First-principles data

| formula | symmetry | method | C44 [GPa] | VRH Poisson's ratio |
|---|---|---|---|---|
| tetragonal NbNi2In | P4/mmm, #123 | PET-OMat-S (machine-learned potential) | 40.56 | 0.351 |